hybrid DFT (HSE06) predicts that a pair made of gallium-site manganese and the nitrogen self-interstitial in GaN (charge -1, spin 2, about Cs symmetry, nucleus: Ga with 4 N at 1.92 to 1.96 Å, 3.07 Å from the atom with the most spin, mean of 2 alike) (remark: the isotropic part lacks core polarization) has a principal ⁶⁹Ga hyperfine value (smallest in size) of 6.93 MHz, a principal ⁶⁹Ga hyperfine value (middle in size) of 7.65 MHz and a principal ⁶⁹Ga hyperfine value (largest in size) of 9.60 MHz.